Q: What does r2SCAN give for CaZnSnN2 (space group R-3m)?
A: The formation enthalpy is -0.37 eV atom⁻¹.

Task: estimate the r2SCAN result for Mn₈Si (space group Cmcm).
Answer: formation enthalpy -0.08 eV atom⁻¹

Q: What does r2SCAN give for Hf₂N₄Si (space group Imma)?
A: The formation enthalpy is -1.54 eV atom⁻¹.

Task: estimate the r2SCAN result for CoSnTh (space group P4/nmm).
Answer: formation enthalpy -0.45 eV atom⁻¹

Task: estimate the r2SCAN+rVV10 result for CoSb₂Te₅ (space group P1̄).
Answer: formation enthalpy -0.12 eV atom⁻¹

Task: estimate the r2SCAN+rVV10 result for AuHgNa₂SbTe (space group P6̄m2).
Answer: formation enthalpy -0.42 eV atom⁻¹

Task: estimate the r2SCAN+rVV10 result for PdSb₃V₃ (space group P1̄).
Answer: formation enthalpy -0.28 eV atom⁻¹

Q: What does r2SCAN+rVV10 give for Se₃Si (space group P1̄)?
A: The formation enthalpy is -0.36 eV atom⁻¹.

Q: What does r2SCAN give for GaO₄Sc₂ (space group P2₁/c)?
A: The formation enthalpy is -3.18 eV atom⁻¹.

Q: What does r2SCAN+rVV10 give for Co₂CuSe₃ (space group P3̄m1)?
A: The formation enthalpy is -0.23 eV atom⁻¹.

Q: What does r2SCAN give for ZrCrGe2 (space group C2/c) (no spin)?
A: The formation enthalpy is -0.30 eV atom⁻¹.

Q: What does r2SCAN give for N₂TaZn (space group Cmcm)?
A: The formation enthalpy is -0.81 eV atom⁻¹.